{"compound": "LiF(100) slab", "system": "ligand transfer F* + BBr3 → Br* + BFBr2, which hands Br to a top Li atom (originally bonded to 5 F), 1.18 nm^2 surface supercell", "method": "r2SCAN+rVV10", "length of the newly formed Br-Li bond in the product [Å]": 2.55}